First-principles data

| formula | system | functional | remark | result |
|---|---|---|---|---|
| Cu(110) (clean surface) | reaction RuO4 → RuO3* + O*, 1.08 nm² supercell | RPBE//r2SCAN+rVV10 | not checked against measurements | reaction energy (from the separated reactants to the adsorbed products, with the surface annealed) -2.12 eV |
| Si(110), with one H on each top Si atom | methoxo(methyl)bis(methylcyclopentadienyl)hafnium adsorbed, 1.25 nm² cell | ωB97M-V//r2SCAN+rVV10 | not checked against measurements | molecular adsorption energy (negative if bound) -0.71 eV |
| W(110) (clean surface) | reaction AlMe3 → C3H8Al* + H* (by C-H scission; AlMe3 = trimethylaluminium) at a full inhibitor layer of butanethiol (bound by BuSH → C4H9S* + ½ H2; 6.1 per nm²), 1.48 nm² supercell | r2SCAN+rVV10 | the inhibitors move aside, over an unknown barrier | reacting C-H distance at the transition state 1.46 Å; reacting H-W distance at the transition state 1.83 Å; reacting C-W distance at the transition state 2.37 Å |
| non-crystalline SiO2 with 4.1 surface OH groups per square nanometer | dicarbonyl(methylcyclopentadienyl)(nitrosyl)molybdenum adsorbed on a full inhibitor layer of (dimethylamino)trimethylsilane (bound by SiMe3(NMe2) + H* → SiC3H9* + C2H7N; 2.8 per nm²), less one molecule per cell,, 1.45 nm² supercell, gas pressure 10 Pa | transition-state theory on optB88-vdW//r2SCAN+rVV10 | not checked against measurements; one patch of a glass that a learned potential made; the slab has a lower form; with estimated vibrations | log10 of the equilibrium fractional coverage by the intact molecule, ignoring reactions (250 °C) -5.6 |